4H-SiC (P63mc), As on Si's site next to B on C's site, 4H polytype, charge +1, spin 1/2, on the quasi-cubic site of C and the quasi-cubic site of Si, about C1 symmetry, nucleus: Si with 3 C at 1.87 to 1.91 Å and 1 B at 1.98 Å, 1.98 Å from the atom with the most spin / HSE06 (remark: probably depends on the cell's size) / net unpaired spin inside the atomic Voronoi polyhedron 0.054 electrons / l = 1 component of the spin population in the atom's PAW sphere 0.031 electrons / d-orbital spin population in the atom's PAW sphere 0.012 electrons
diamond cubic Si (Fd-3m, #227), complex of platinum on a lattice site and zinc on a lattice site (PtSi–ZnSi), charge -1, spin 1/2, about Cs symmetry, nucleus: Si with 1 Pt at 2.34 Å and 3 Si at 2.35 to 2.36 Å, 2.34 Å from the atom with the most spin / PBEsol on HSE06 geometries (remark: sensitive to the k-mesh) / net unpaired spin inside the atomic Voronoi polyhedron 0.078 electrons
HfO2 (Pca21), F on O's site next to Sc on Hf's site, charge +1, spin 1/2, on the O site with 3 Hf at a mean 2.10 Å, about C1 symmetry, nucleus: F with 1 Sc at 2.15 Å, 2 Hf at 2.24 to 2.26 Å and 1 O at 2.47 Å, part of the defect, 2.96 Å from the atom with the most spin / HSE06 (remark: a lower, rearranged state exists; the electron may be partly the host's own) / net unpaired spin inside the atomic Voronoi polyhedron -0.001 electrons
HfSiO4 (I41/amd), Fe on Hf's site, charge -1, spin 5/2, about D2d symmetry, nucleus: O with 1 Si at 1.62 Å, 1 Fe at 2.07 Å and 1 Hf at 2.23 Å, 2.07 Å from the atom with the most spin, mean of 4 alike / r2SCAN on HSE06 geometries / net unpaired spin inside the atomic Voronoi polyhedron 0.089 electrons
w-AlN, complex of aluminum-site gallium and aluminum-site zirconium (GaAl–ZrAl), charge 0, spin 1/2, about Cs symmetry, nucleus: Zr with 5 N at 2.06 to 2.72 Å, part of the defect and with the most spin / r2SCAN on HSE06 geometries / net unpaired spin inside the atomic Voronoi polyhedron 0.588 electrons